Relaxed structures from a DFT study of these cases:
- a 2-atom Al cluster on hydroxylated monoclinic HfO2(-111), with 2.3 terminal OH and 2.3 bridging OH per nm²
- a single Al adatom on hydroxylated monoclinic HfO2(-111), with 2.3 terminal OH and 2.3 bridging OH per nm²
- a 3-atom Al cluster on hydroxylated monoclinic HfO2(-111), with 2.3 terminal OH and 2.3 bridging OH per nm²
- a 4-atom Al cluster on hydroxylated monoclinic HfO2(-111), with 2.3 terminal OH and 2.3 bridging OH per nm²
- a 5-atom Al cluster on hydroxylated monoclinic HfO2(-111), with 2.3 terminal OH and 2.3 bridging OH per nm²
- a 6-atom Al cluster on hydroxylated monoclinic HfO2(-111), with 2.3 terminal OH and 2.3 bridging OH per nm²

They can include metastable forms and reference structures, such as a clean host or a free molecule. Learned potentials proposed many of the starting structures, and made any amorphous part.

A slab (Al2H12Hf36O78), relaxed in r2SCAN+rVV10 with the first 45 atoms held:
128
Lattice="11.8704 0 0 -4.9449 11.0328 0 0 0 29.8" pbc="T T F"
H 5.752 0.768 2.002
H 0.146 4.445 2.002
H 6.412 8.123 2.002
O 6.536 0.736 2.554
O 0.931 4.414 2.554
O 7.197 8.091 2.554
H 7.313 2.318 2.788
H 1.708 5.995 2.788
H -3.897 9.673 2.788
O 7.826 3.063 3.194
O 2.221 6.74 3.194
O -3.384 10.418 3.194
O 10.59 0.437 3.717
O 4.985 4.115 3.717
O -0.62 7.792 3.717
O 4.18 0.523 3.891
O -1.425 4.201 3.891
O 4.84 7.878 3.891
O 1.743 1.993 4.308
Hf 9.5 2.306 4.263
O 8.008 5.67 4.308
Hf 3.895 5.984 4.263
O 2.403 9.348 4.308
Hf -1.71 9.662 4.263
Hf 6.26 0.164 4.484
O 8.253 0.694 4.527
Hf 3.756 2.563 4.467
Hf 0.655 3.842 4.484
O 2.648 4.372 4.527
Hf -1.849 6.241 4.467
Hf 6.92 7.519 4.484
O -2.957 8.05 4.527
Hf 4.416 9.918 4.467
Hf 0.508 0.409 4.787
Hf 6.773 4.087 4.787
Hf 1.168 7.764 4.787
O 5.818 2.115 5.187
O 0.212 5.793 5.187
O 6.478 9.47 5.187
O -0.556 2.245 5.378
O 5.71 5.923 5.378
O 0.105 9.6 5.378
O 8.502 3.201 5.728
O 2.897 6.879 5.728
O -2.708 10.556 5.728
O 3.703 2.776 6.429
O -1.899 6.458 6.443
O 4.366 10.135 6.43
O 6.616 0.151 6.777
O 1.007 3.843 6.801
O 7.286 7.501 6.799
O 0.204 0.303 6.946
O 6.466 3.98 6.936
O 0.868 7.651 6.95
Hf 5.495 1.976 7.29
Hf -0.135 5.667 7.326
Hf 6.164 9.336 7.294
Hf 5.996 5.961 7.531
Hf 0.395 9.637 7.545
O 4.224 0.412 7.593
Hf -0.265 2.293 7.578
O -1.389 4.084 7.592
O 4.881 7.775 7.583
O 9.638 1.685 7.712
O 4.009 5.367 7.677
Hf 2.911 7.189 7.737
O -1.57 9.023 7.706
Hf -2.696 10.845 7.746
Hf 8.515 3.493 7.756
Hf 8.362 0.125 7.976
Hf 2.757 3.791 7.97
Hf -2.825 7.457 8.023
O 1.782 1.798 8.326
O 2.433 9.165 8.342
O 8.023 5.469 8.353
O 7.235 1.953 8.49
O 1.63 5.635 8.547
O -3.965 9.306 8.502
O 4.54 3 8.837
O 5.199 10.349 8.838
O -1.073 6.579 8.921
O -0.211 2.641 9.616
O 5.966 6.232 9.559
O 0.39 9.934 9.567
O 8.791 3.518 9.939
O 3.229 7.231 9.892
O -2.396 10.896 9.908
O 2.433 3.671 10.087
O -3.193 7.354 10.113
O 3.089 11.031 10.078
Hf 1.494 1.672 10.477
Hf 7.693 5.361 10.47
Hf 2.132 9.071 10.493
O 5.599 1.407 10.708
Hf 2.059 5.644 10.706
O 6.248 8.756 10.717
Hf 7.58 1.938 10.811
Hf 4.492 3.213 10.797
Hf -3.63 9.298 10.806
Hf 5.147 10.566 10.797
O 0.236 0.087 10.949
O 0.915 7.48 10.883
O 6.479 3.787 10.973
Hf -1.125 7.02 10.958
Hf 5.015 7.182 11.035
Hf -0.591 10.857 11.035
O 0.068 5.087 11.099
Hf -1.319 3.413 11.162
O 9.665 1.544 11.41
O 4.035 5.26 11.378
O -1.553 8.989 11.414
O 9.465 5.335 11.535
O 3.282 1.663 11.568
O 3.921 9.026 11.571
O 0.499 2.554 12.082
O 6.656 6.4 12.073
O 1.087 10.084 12.085
H 7.177 7.125 12.512
H 1.598 10.817 12.516
O 7.268 1.381 12.726
O 7.946 8.718 12.718
O 1.83 5.457 12.843
H 0.444 2.188 12.967
Al 0.033 5.264 13.012
H -3.172 8.546 13.297
H 7.976 1.49 13.367
H 2.559 5.39 13.46
Al 9.432 5.313 13.565

A slab (Al2H12Hf36O78), relaxed in r2SCAN+rVV10 with the first 45 atoms held:
128
Lattice="11.8704 0 0 -4.9449 11.0328 0 0 0 29.8" pbc="T T F"
H 5.752 0.768 2.002
H 0.146 4.445 2.002
H 6.412 8.123 2.002
O 6.536 0.736 2.554
O 0.931 4.414 2.554
O 7.197 8.091 2.554
H 7.313 2.318 2.788
H 1.708 5.995 2.788
H -3.897 9.673 2.788
O 7.826 3.063 3.194
O 2.221 6.74 3.194
O -3.384 10.418 3.194
O 10.59 0.437 3.717
O 4.985 4.115 3.717
O -0.62 7.792 3.717
O 4.18 0.523 3.891
O -1.425 4.201 3.891
O 4.84 7.878 3.891
O 1.743 1.993 4.308
Hf 9.5 2.306 4.263
O 8.008 5.67 4.308
Hf 3.895 5.984 4.263
O 2.403 9.348 4.308
Hf -1.71 9.662 4.263
Hf 6.26 0.164 4.484
O 8.253 0.694 4.527
Hf 3.756 2.563 4.467
Hf 0.655 3.842 4.484
O 2.648 4.372 4.527
Hf -1.849 6.241 4.467
Hf 6.92 7.519 4.484
O -2.957 8.05 4.527
Hf 4.416 9.918 4.467
Hf 0.508 0.409 4.787
Hf 6.773 4.087 4.787
Hf 1.168 7.764 4.787
O 5.818 2.115 5.187
O 0.212 5.793 5.187
O 6.478 9.47 5.187
O -0.556 2.245 5.378
O 5.71 5.923 5.378
O 0.105 9.6 5.378
O 8.502 3.201 5.728
O 2.897 6.879 5.728
O -2.708 10.556 5.728
O 3.705 2.776 6.434
O -1.912 6.453 6.434
O 4.368 10.119 6.434
O 6.616 0.161 6.797
O 1.006 3.827 6.789
O 7.283 7.512 6.8
O 0.207 0.293 6.946
O 6.471 3.972 6.938
O 0.86 7.658 6.949
Hf 5.484 1.981 7.291
Hf -0.122 5.667 7.311
Hf 6.156 9.324 7.289
Hf -0.269 2.276 7.545
Hf 5.998 5.961 7.542
O 4.218 0.422 7.594
O -1.386 4.081 7.593
O 4.885 7.768 7.605
Hf 0.39 9.639 7.588
O 9.615 1.666 7.681
Hf 8.521 3.494 7.734
O 4.027 5.361 7.683
O -1.59 9.046 7.706
Hf 2.898 7.178 7.757
Hf -2.686 10.868 7.752
Hf 8.358 0.089 7.982
Hf 2.753 3.806 7.981
Hf -2.818 7.455 8.018
O 1.767 1.813 8.344
O 8.03 5.463 8.343
O 2.443 9.153 8.346
O 7.222 1.952 8.541
O 1.63 5.633 8.498
O -3.973 9.31 8.536
O 4.564 2.993 8.862
O -1.086 6.641 8.861
O 5.208 10.32 8.858
O -0.3 2.52 9.575
O 5.994 6.239 9.579
O 0.413 9.957 9.589
O 8.804 3.515 9.878
O 3.2 7.188 9.922
O -2.42 10.945 9.937
O 2.432 3.683 10.066
O -3.228 7.297 10.128
O 3.095 11.031 10.086
Hf 1.471 1.706 10.508
Hf 7.76 5.363 10.478
Hf 2.066 9.056 10.537
Hf 7.601 1.956 10.696
O -0.001 5.022 10.746
Hf -3.638 9.332 10.691
Hf 4.498 3.243 10.821
Hf 1.983 5.599 10.82
O 6.278 8.744 10.841
Hf 5.136 10.559 10.813
O 5.639 1.454 10.904
Hf -1.105 6.8 10.916
O 0.211 0.109 10.964
Hf 4.972 7.158 11.018
O 0.906 7.411 10.999
Hf -1.262 3.442 11.058
O 6.542 3.791 11.053
O -1.534 8.899 11.113
Hf -0.624 10.901 11.152
O 9.6 1.576 11.444
O 4.073 5.264 11.442
O 3.26 1.75 11.548
O 9.505 5.226 11.575
O 3.918 9.022 11.555
O 0.404 2.691 12.109
O 6.642 6.357 12.15
O 1.12 10.032 12.096
H 0.921 3.439 12.521
O 1.694 4.958 12.722
O 7.378 1.355 12.847
H 6.416 5.646 12.76
O -3.566 8.9 12.774
H 6.845 0.522 12.851
H 7.746 8.155 13.035
Al -1.703 8.786 13.024
H 8.211 1.155 13.292
H 2.429 4.964 13.339
Al 0.685 9.583 13.858

A slab (Al2H12Hf36O78), relaxed in PBEsol with the first 45 atoms held:
128
Lattice="11.8704 0 0 -4.9449 11.0328 0 0 0 29.8" pbc="T T F"
H 5.752 0.768 2.002
H 0.146 4.445 2.002
H 6.412 8.123 2.002
O 6.536 0.736 2.554
O 0.931 4.414 2.554
O 7.197 8.091 2.554
H 7.313 2.318 2.788
H 1.708 5.995 2.788
H -3.897 9.673 2.788
O 7.826 3.063 3.194
O 2.221 6.74 3.194
O -3.384 10.418 3.194
O 10.59 0.437 3.717
O 4.985 4.115 3.717
O -0.62 7.792 3.717
O 4.18 0.523 3.891
O -1.425 4.201 3.891
O 4.84 7.878 3.891
O 1.743 1.993 4.308
Hf 9.5 2.306 4.263
O 8.008 5.67 4.308
Hf 3.895 5.984 4.263
O 2.403 9.348 4.308
Hf -1.71 9.662 4.263
Hf 6.26 0.164 4.484
O 8.253 0.694 4.527
Hf 3.756 2.563 4.467
Hf 0.655 3.842 4.484
O 2.648 4.372 4.527
Hf -1.849 6.241 4.467
Hf 6.92 7.519 4.484
O -2.957 8.05 4.527
Hf 4.416 9.918 4.467
Hf 0.508 0.409 4.787
Hf 6.773 4.087 4.787
Hf 1.168 7.764 4.787
O 5.818 2.115 5.187
O 0.212 5.793 5.187
O 6.478 9.47 5.187
O -0.556 2.245 5.378
O 5.71 5.923 5.378
O 0.105 9.6 5.378
O 8.502 3.201 5.728
O 2.897 6.879 5.728
O -2.708 10.556 5.728
O 3.704 2.782 6.429
O -1.899 6.458 6.441
O 4.368 10.139 6.429
O 6.616 0.155 6.777
O 1.006 3.843 6.802
O 7.286 7.506 6.798
O 0.208 0.304 6.944
O 6.469 3.98 6.933
O 0.871 7.653 6.946
Hf 5.492 1.973 7.282
Hf -0.135 5.664 7.32
Hf 6.163 9.332 7.287
Hf 5.999 5.966 7.529
Hf 0.399 9.641 7.543
O 4.22 0.413 7.582
Hf -0.262 2.296 7.577
O -1.392 4.082 7.59
O 4.878 7.776 7.576
O 9.638 1.689 7.715
O 4.012 5.369 7.683
Hf 2.906 7.189 7.739
O -1.568 9.028 7.712
Hf -2.7 10.846 7.747
Hf 8.509 3.494 7.755
Hf 8.364 0.13 7.978
Hf 2.758 3.798 7.975
Hf -2.821 7.46 8.022
O 1.777 1.799 8.331
O 2.427 9.167 8.344
O 8.015 5.471 8.353
O 7.232 1.953 8.493
O 1.631 5.635 8.542
O -3.966 9.306 8.507
O 4.539 2.996 8.833
O 5.202 10.347 8.834
O -1.074 6.579 8.911
O -0.213 2.639 9.618
O 5.963 6.246 9.555
O 0.389 9.952 9.562
O 8.787 3.522 9.936
O 3.223 7.234 9.897
O -2.4 10.898 9.909
O 8.041 0.005 10.071
O 2.434 3.674 10.088
O -3.191 7.355 10.103
Hf 1.494 1.669 10.48
Hf 7.685 5.368 10.472
Hf 2.128 9.077 10.495
O 5.601 1.419 10.724
Hf 2.061 5.651 10.709
O 6.249 8.764 10.73
Hf 7.583 1.944 10.799
Hf 4.488 3.214 10.791
Hf -3.626 9.298 10.796
Hf 5.146 10.566 10.791
Hf -1.127 7.025 10.946
O 0.907 7.488 10.884
O 0.239 0.083 10.969
O 6.48 3.788 10.984
Hf 5.019 7.181 11.04
Hf -0.584 10.859 11.04
Hf -1.319 3.421 11.15
O 0.068 5.09 11.085
O 9.661 1.555 11.413
O 4.036 5.259 11.381
O -1.557 8.994 11.417
O 9.469 5.336 11.523
O 3.281 1.668 11.565
O 3.923 9.034 11.561
O 0.488 2.562 12.079
O 6.667 6.418 12.064
O 1.095 10.104 12.075
H 7.206 7.211 12.456
H 1.624 10.883 12.48
O 7.277 1.295 12.703
O 7.953 8.599 12.688
O 1.834 5.5 12.835
H 0.434 2.228 12.986
Al 0.023 5.289 13.013
H -3.143 8.377 13.243
H 8.032 1.345 13.312
H 2.576 5.365 13.441
Al 9.414 5.382 13.575

A slab (Al2H12Hf36O78), relaxed in rev-vdW-DF2 with the first 45 atoms held:
128
Lattice="11.8704 0 0 -4.9449 11.0328 0 0 0 29.8" pbc="T T F"
H 5.752 0.768 2.002
H 0.146 4.445 2.002
H 6.412 8.123 2.002
O 6.536 0.736 2.554
O 0.931 4.414 2.554
O 7.197 8.091 2.554
H 7.313 2.318 2.788
H 1.708 5.995 2.788
H -3.897 9.673 2.788
O 7.826 3.063 3.194
O 2.221 6.74 3.194
O -3.384 10.418 3.194
O 10.59 0.437 3.717
O 4.985 4.115 3.717
O -0.62 7.792 3.717
O 4.18 0.523 3.891
O -1.425 4.201 3.891
O 4.84 7.878 3.891
O 1.743 1.993 4.308
Hf 9.5 2.306 4.263
O 8.008 5.67 4.308
Hf 3.895 5.984 4.263
O 2.403 9.348 4.308
Hf -1.71 9.662 4.263
Hf 6.26 0.164 4.484
O 8.253 0.694 4.527
Hf 3.756 2.563 4.467
Hf 0.655 3.842 4.484
O 2.648 4.372 4.527
Hf -1.849 6.241 4.467
Hf 6.92 7.519 4.484
O -2.957 8.05 4.527
Hf 4.416 9.918 4.467
Hf 0.508 0.409 4.787
Hf 6.773 4.087 4.787
Hf 1.168 7.764 4.787
O 5.818 2.115 5.187
O 0.212 5.793 5.187
O 6.478 9.47 5.187
O -0.556 2.245 5.378
O 5.71 5.923 5.378
O 0.105 9.6 5.378
O 8.502 3.201 5.728
O 2.897 6.879 5.728
O -2.708 10.556 5.728
O 3.699 2.777 6.444
O 4.362 10.134 6.444
O -1.904 6.459 6.457
O 6.62 0.152 6.793
O 1.01 3.842 6.818
O 7.289 7.502 6.816
O 0.205 0.299 6.963
O 6.466 3.976 6.952
O 0.867 7.648 6.967
Hf 5.494 1.976 7.304
Hf -0.137 5.665 7.344
Hf 6.164 9.334 7.309
O 4.219 0.411 7.612
Hf -0.262 2.292 7.604
O -1.394 4.079 7.609
Hf 5.997 5.962 7.557
O 4.876 7.773 7.607
Hf 0.398 9.637 7.57
O 9.637 1.679 7.729
O 4.007 5.361 7.693
O -1.569 9.017 7.728
Hf 8.508 3.486 7.774
Hf 2.903 7.18 7.757
Hf -2.702 10.838 7.766
Hf 8.362 0.119 8.009
Hf 2.756 3.786 8.005
Hf -2.824 7.447 8.057
O 1.779 1.792 8.361
O 8.019 5.466 8.385
O 2.431 9.16 8.377
O 7.229 1.947 8.53
O -3.969 9.297 8.543
O 1.624 5.628 8.585
O 4.546 2.994 8.876
O 5.204 10.343 8.876
O -1.08 6.558 8.959
O 5.954 6.221 9.602
O 0.383 9.935 9.606
O -0.22 2.637 9.656
O 3.227 7.223 9.935
O -2.395 10.889 9.947
O 8.799 3.517 9.972
O 2.428 3.663 10.135
O 3.091 11.026 10.125
O -3.197 7.34 10.167
Hf 1.492 1.665 10.527
Hf 7.697 5.355 10.516
Hf 2.129 9.063 10.541
O 5.603 1.399 10.766
Hf 4.492 3.203 10.849
Hf 2.05 5.639 10.766
O 6.245 8.744 10.767
Hf 5.144 10.556 10.848
Hf 7.584 1.933 10.868
O 0.899 7.477 10.926
Hf -3.632 9.293 10.862
O 0.232 0.081 11.01
O 6.486 3.78 11.05
Hf -1.134 7.01 11.018
Hf 5.01 7.165 11.1
Hf -0.591 10.846 11.099
Hf -1.313 3.418 11.219
O 0.056 5.077 11.165
O 4.031 5.243 11.447
O 9.661 1.546 11.487
O -1.562 8.982 11.489
O 3.28 1.654 11.638
O 9.438 5.306 11.644
O 3.917 9.017 11.638
O 0.502 2.549 12.145
O 6.661 6.391 12.145
O 1.087 10.072 12.151
H 7.18 7.147 12.569
H 1.606 10.819 12.584
O 7.27 1.352 12.796
O 7.928 8.702 12.787
O 1.837 5.54 12.913
H 0.455 2.198 13.046
Al 0.02 5.311 13.128
H 8.011 1.417 13.421
H -3.182 8.545 13.376
H 2.583 5.362 13.503
Al 9.399 5.4 13.722

A slab (Al3H12Hf36O78, net moment 1 μB), relaxed in r2SCAN+rVV10 with the first 45 atoms held:
129
Lattice="11.8704 0 0 -4.9449 11.0328 0 0 0 29.8" pbc="T T F"
H 5.752 0.768 2.002
H 0.146 4.445 2.002
H 6.412 8.123 2.002
O 6.536 0.736 2.554
O 0.931 4.414 2.554
O 7.197 8.091 2.554
H 7.313 2.318 2.788
H 1.708 5.995 2.788
H -3.897 9.673 2.788
O 7.826 3.063 3.194
O 2.221 6.74 3.194
O -3.384 10.418 3.194
O 10.59 0.437 3.717
O 4.985 4.115 3.717
O -0.62 7.792 3.717
O 4.18 0.523 3.891
O -1.425 4.201 3.891
O 4.84 7.878 3.891
O 1.743 1.993 4.308
Hf 9.5 2.306 4.263
O 8.008 5.67 4.308
Hf 3.895 5.984 4.263
O 2.403 9.348 4.308
Hf -1.71 9.662 4.263
Hf 6.26 0.164 4.484
O 8.253 0.694 4.527
Hf 3.756 2.563 4.467
Hf 0.655 3.842 4.484
O 2.648 4.372 4.527
Hf -1.849 6.241 4.467
Hf 6.92 7.519 4.484
O -2.957 8.05 4.527
Hf 4.416 9.918 4.467
Hf 0.508 0.409 4.787
Hf 6.773 4.087 4.787
Hf 1.168 7.764 4.787
O 5.818 2.115 5.187
O 0.212 5.793 5.187
O 6.478 9.47 5.187
O -0.556 2.245 5.378
O 5.71 5.923 5.378
O 0.105 9.6 5.378
O 8.502 3.201 5.728
O 2.897 6.879 5.728
O -2.708 10.556 5.728
O 3.717 2.784 6.429
O -1.903 6.462 6.429
O 4.36 10.142 6.44
O 6.633 0.155 6.812
O 1.005 3.827 6.782
O 7.277 7.52 6.796
O 0.863 7.661 6.94
O 0.203 0.301 6.953
O 6.476 3.972 6.951
Hf 5.502 1.977 7.288
Hf -0.111 5.658 7.288
Hf 6.131 9.351 7.321
Hf 5.998 5.967 7.543
Hf 0.394 9.647 7.544
O 4.224 0.416 7.561
Hf -0.275 2.286 7.582
O -1.39 4.095 7.58
O 4.874 7.755 7.566
O 9.621 1.676 7.723
Hf 8.526 3.501 7.746
O 4.035 5.346 7.703
O -1.582 9.047 7.696
Hf -2.694 10.869 7.737
Hf 2.907 7.16 7.752
Hf 8.401 0.08 8.043
Hf 2.751 3.794 7.975
Hf -2.848 7.481 7.975
O 1.782 1.814 8.324
O 8.041 5.485 8.335
O 2.414 9.14 8.363
O 7.237 1.953 8.549
O 1.622 5.623 8.486
O -3.971 9.326 8.531
O -1.071 6.666 8.843
O 4.529 2.925 8.86
O 5.164 10.242 8.898
O -0.264 2.608 9.588
O 6.031 6.322 9.571
O 0.391 9.991 9.586
O 8.835 3.577 9.928
O 3.213 7.159 9.895
O -2.355 10.906 9.891
O 2.444 3.695 10.075
O -3.182 7.382 10.085
O 3.067 11.014 10.172
Hf 1.456 1.719 10.46
Hf 7.762 5.389 10.47
Hf 2.137 9.024 10.482
Hf 7.591 1.997 10.708
Hf -3.593 9.363 10.72
O 0.218 0.128 10.796
Hf 4.48 3.235 10.807
O 6.481 3.817 10.818
O 0.002 5.13 10.819
Hf 1.993 5.618 10.823
Hf -1.107 6.928 10.799
O 0.898 7.474 10.929
O 5.651 1.433 10.992
O 6.345 8.733 10.991
Hf 5.138 10.508 11.012
Hf -1.255 3.579 11.137
Hf 5.006 7.131 11.065
Hf -0.596 10.854 11.07
O 9.665 1.572 11.321
O 4.087 5.245 11.413
O -1.583 8.938 11.419
O 3.265 1.667 11.545
O 3.883 8.891 11.529
O -2.354 5.427 11.564
O 0.516 2.706 12.051
O 6.662 6.251 12.129
O 1.048 9.972 12.127
H 0.989 3.37 12.593
O 7.789 2.149 12.805
O 1.758 5.139 12.766
H 7.135 6.748 12.803
O -3.614 9.894 12.846
H 1.602 10.412 12.786
Al 9.584 1.623 13.228
H 2.533 5.155 13.333
H -2.879 9.556 13.367
H 7.152 2.423 13.468
Al 6.797 10.7 13.666
Al 4.519 10.335 14.35

A slab (Al3H12Hf36O78, net moment 1 μB), relaxed in r2SCAN+rVV10 with the first 45 atoms held:
129
Lattice="11.8704 0 0 -4.9449 11.0328 0 0 0 29.8" pbc="T T F"
H 5.752 0.768 2.002
H 0.146 4.445 2.002
H 6.412 8.123 2.002
O 6.536 0.736 2.554
O 0.931 4.414 2.554
O 7.197 8.091 2.554
H 7.313 2.318 2.788
H 1.708 5.995 2.788
H -3.897 9.673 2.788
O 7.826 3.063 3.194
O 2.221 6.74 3.194
O -3.384 10.418 3.194
O 10.59 0.437 3.717
O 4.985 4.115 3.717
O -0.62 7.792 3.717
O 4.18 0.523 3.891
O -1.425 4.201 3.891
O 4.84 7.878 3.891
O 1.743 1.993 4.308
Hf 9.5 2.306 4.263
O 8.008 5.67 4.308
Hf 3.895 5.984 4.263
O 2.403 9.348 4.308
Hf -1.71 9.662 4.263
Hf 6.26 0.164 4.484
O 8.253 0.694 4.527
Hf 3.756 2.563 4.467
Hf 0.655 3.842 4.484
O 2.648 4.372 4.527
Hf -1.849 6.241 4.467
Hf 6.92 7.519 4.484
O -2.957 8.05 4.527
Hf 4.416 9.918 4.467
Hf 0.508 0.409 4.787
Hf 6.773 4.087 4.787
Hf 1.168 7.764 4.787
O 5.818 2.115 5.187
O 0.212 5.793 5.187
O 6.478 9.47 5.187
O -0.556 2.245 5.378
O 5.71 5.923 5.378
O 0.105 9.6 5.378
O 8.502 3.201 5.728
O 2.897 6.879 5.728
O -2.708 10.556 5.728
O 3.704 2.778 6.437
O -1.902 6.461 6.433
O 4.37 10.135 6.434
O 6.609 0.155 6.806
O 1.015 3.833 6.796
O 7.286 7.519 6.792
O 0.205 0.293 6.947
O 6.473 3.975 6.947
O 0.862 7.66 6.951
Hf 5.471 1.996 7.322
Hf -0.109 5.664 7.306
Hf 6.152 9.331 7.284
Hf -0.268 2.288 7.536
Hf 6 5.966 7.542
O 4.215 0.408 7.603
O -1.386 4.088 7.575
O 4.883 7.771 7.576
Hf 0.387 9.643 7.593
O 9.618 1.669 7.683
Hf 8.52 3.495 7.736
O 4.037 5.36 7.706
Hf 2.907 7.171 7.745
O -1.595 9.044 7.719
Hf -2.689 10.866 7.748
Hf 8.354 0.101 7.981
Hf 2.778 3.788 8.012
Hf -2.824 7.452 8.003
O 1.76 1.811 8.341
O 8.031 5.476 8.339
O 2.449 9.153 8.334
O 7.232 1.945 8.534
O 1.637 5.641 8.507
O -3.99 9.305 8.54
O 4.529 2.924 8.895
O -1.085 6.635 8.861
O 5.196 10.306 8.87
O -0.299 2.558 9.563
O 6.017 6.333 9.566
O 0.439 9.948 9.615
O 8.844 3.519 9.87
O 3.205 7.225 9.909
O -2.444 10.911 9.918
O 8.025 -0.001 10.103
O 2.411 3.706 10.091
O -3.19 7.332 10.129
Hf 1.453 1.719 10.484
Hf 7.747 5.37 10.468
Hf 2.109 9.019 10.477
Hf 7.628 1.978 10.706
Hf -3.636 9.337 10.686
O 6.519 3.81 10.814
O -0.007 5.051 10.771
Hf 1.978 5.624 10.814
Hf 5.137 10.584 10.819
Hf 4.472 3.33 10.945
Hf -1.116 6.809 10.895
O 6.295 8.79 10.932
O 0.217 0.121 10.978
O 5.652 1.445 11.036
Hf 4.998 7.176 11.04
O 0.897 7.444 10.998
Hf -1.259 3.46 11.057
Hf -0.652 10.947 11.131
O -1.534 8.924 11.239
O 9.62 1.574 11.423
O 4.058 5.337 11.415
O 3.214 1.717 11.48
O 9.5 5.247 11.564
O 3.925 9.029 11.557
O 0.404 2.701 12.107
O 6.674 6.329 12.104
O 1.233 9.997 12.191
H 0.933 3.447 12.505
H 1.866 10.681 12.466
H 7.234 6.902 12.643
O 1.744 4.949 12.712
O 7.356 1.761 12.827
O -3.474 9.085 12.828
Al -1.643 8.724 13.116
Al 5.523 2.005 13.279
H 2.522 4.882 13.275
H 8.088 1.773 13.447
H -4.081 9.447 13.477
Al -0.05 10.566 13.925

A slab (Al3H12Hf36O78, net moment 1 μB), relaxed in r2SCAN+rVV10 with the first 45 atoms held:
129
Lattice="11.8704 0 0 -4.9449 11.0328 0 0 0 29.8" pbc="T T F"
H 5.752 0.768 2.002
H 0.146 4.445 2.002
H 6.412 8.123 2.002
O 6.536 0.736 2.554
O 0.931 4.414 2.554
O 7.197 8.091 2.554
H 7.313 2.318 2.788
H 1.708 5.995 2.788
H -3.897 9.673 2.788
O 7.826 3.063 3.194
O 2.221 6.74 3.194
O -3.384 10.418 3.194
O 10.59 0.437 3.717
O 4.985 4.115 3.717
O -0.62 7.792 3.717
O 4.18 0.523 3.891
O -1.425 4.201 3.891
O 4.84 7.878 3.891
O 1.743 1.993 4.308
Hf 9.5 2.306 4.263
O 8.008 5.67 4.308
Hf 3.895 5.984 4.263
O 2.403 9.348 4.308
Hf -1.71 9.662 4.263
Hf 6.26 0.164 4.484
O 8.253 0.694 4.527
Hf 3.756 2.563 4.467
Hf 0.655 3.842 4.484
O 2.648 4.372 4.527
Hf -1.849 6.241 4.467
Hf 6.92 7.519 4.484
O -2.957 8.05 4.527
Hf 4.416 9.918 4.467
Hf 0.508 0.409 4.787
Hf 6.773 4.087 4.787
Hf 1.168 7.764 4.787
O 5.818 2.115 5.187
O 0.212 5.793 5.187
O 6.478 9.47 5.187
O -0.556 2.245 5.378
O 5.71 5.923 5.378
O 0.105 9.6 5.378
O 8.502 3.201 5.728
O 2.897 6.879 5.728
O -2.708 10.556 5.728
O 3.711 2.772 6.431
O -1.907 6.446 6.429
O 4.355 10.131 6.443
O 6.628 0.154 6.81
O 1.002 3.819 6.786
O 7.271 7.517 6.793
O 0.208 0.302 6.947
O 6.474 3.97 6.949
O 0.862 7.657 6.939
Hf 5.501 1.976 7.289
Hf -0.109 5.652 7.29
Hf 6.128 9.354 7.325
Hf 5.996 5.963 7.544
Hf 0.395 9.643 7.541
O 4.223 0.416 7.59
Hf -0.277 2.276 7.589
O -1.38 4.09 7.617
O 4.877 7.761 7.601
O 9.613 1.681 7.693
Hf 8.525 3.499 7.746
O 4.029 5.345 7.688
O -1.587 9.046 7.688
Hf -2.695 10.867 7.736
Hf 2.907 7.157 7.752
Hf 8.405 0.084 8.044
Hf 2.751 3.788 7.977
Hf -2.85 7.474 7.964
O 1.781 1.809 8.341
O 8.036 5.484 8.333
O 2.415 9.137 8.361
O 7.238 1.95 8.543
O 1.625 5.617 8.486
O -3.973 9.325 8.525
O -1.071 6.673 8.832
O 4.533 2.944 8.858
O 5.204 10.315 8.897
O -0.291 2.498 9.613
O 6.009 6.267 9.575
O 0.381 9.963 9.58
O 8.811 3.571 9.926
O 3.198 7.16 9.899
O -2.419 10.896 9.911
O 2.432 3.673 10.081
O -3.191 7.354 10.073
O 3.044 10.988 10.165
Hf 1.452 1.72 10.497
Hf 7.748 5.376 10.477
Hf 2.114 9.011 10.481
Hf 7.575 1.985 10.705
Hf -3.587 9.303 10.718
Hf 4.475 3.227 10.809
O -0.008 5.106 10.776
Hf 1.981 5.606 10.825
Hf -1.108 6.904 10.789
O 5.628 1.412 10.919
O 6.476 3.803 10.873
O 0.889 7.455 10.945
O 6.293 8.736 10.864
Hf 5.075 10.478 11.032
Hf -1.276 3.555 11.14
Hf 4.995 7.126 11.058
Hf -0.609 10.842 11.054
O 0.281 0.104 11.188
O 9.631 1.56 11.289
O 4.072 5.236 11.409
O -1.569 8.924 11.374
O 3.266 1.657 11.555
O -2.357 5.413 11.558
O 3.853 8.886 11.558
O 0.516 2.755 12.049
O 6.667 6.301 12.121
O 1.025 9.98 12.122
H 0.975 3.423 12.599
H 7.139 6.866 12.744
O 7.714 2.011 12.801
O 1.731 5.149 12.767
O -3.728 9.389 12.841
H 1.579 10.441 12.765
Al 9.547 1.607 13.216
Al 6.971 10.805 13.262
H 2.485 5.179 13.361
H -2.976 9.187 13.403
H 7.09 2.296 13.471
Al 4.824 10.384 14.42
